LiClO4 in F-43m, no. 216 was studied in PBE, where its volumetric mass density equals 1.77 g/cm^3 and its atomization energy per atom equals 2.92 eV/atom. In experiments on LiClO4 (orthorhombic, Pnma), the density is 2.428 g/cm³.
Ba2MnTiO6 in R-3m was studied in r2SCAN, where its ΔHf equals -2.98 eV/atom.